Computed values

wurtzite Al0.75Sc0.25N with La on 2.08% of the cation sites, stress-free, one quasi-random Al35Sc12LaN48 cell by DFT-PBEsol (remark: not checked against measurements) -> unit-cell parameter a 3.240 angstrom, c-axis lattice constant 5.024 angstrom